DFT results

B5P3AsSb (R3m), S(P) defect (site 3 of 3), 1 in 12 | DFT (r2SCAN) | substitution energy E_sub 1.7 eV
Li3HTeO4 (P21/m), Pb(Li) defect (site 1 of 2), 1 in 12 | HSE06+D3(BJ) | calculated width of the largest electronic gap close to EF 2.777 eV | calculated energy gap between occupied and unoccupied states 0.000 eV
MgZnSe2 (Pmc21), (010) surface, 21.3 Å film | HSEsol | ionization energy 6.5 eV
Ge2As2Te5 (P-3m1), Be substituting for As, 1 in 8 | rev-vdW-DF2 | substitution energy E_sub 0.0 eV
Sn2S2SeTe (Pm), 2D form, 1 layer | r2SCAN+rVV10 (remark: doubtful) | electron affinity (EA) 5.7 eV
HfTiNi2 (R-3m) | PET-OMat-S (machine-learned potential) | volume per atom 15 A^3/atom
La4Pd2Ag5 (P2/m), (100) surface, 14.8 Å film | r2SCAN+SOC | work function 3.5 eV
Na4OI2 (I4/mmm), (100) surface, 11.6 Å film | MS-PBEl | electron affinity (EA) 1.8 eV
Ag2SnGeTe4 (Fmm2), H(i)^{0} defect, 32-atom cell, from the pure elements | DFT (LDA) (remark: doubtful: it includes the strain energy of another functional's geometry) | defect formation enthalpy ΔHf 0.6 eV
HfW2O8 (P-3m1) | HISS | calculated energy band gap 6.1 eV
BaSr2Ag3O6 (C2/m) | hybrid DFT (HSE06) | formation energy -1.4 eV/atom
ZrTi4 (I4/m) | DFT (PBEsol) (remark: without LO-TO splitting) | highest phonon wavenumber at q = 0 (without LO–TO splitting) 228 1/cm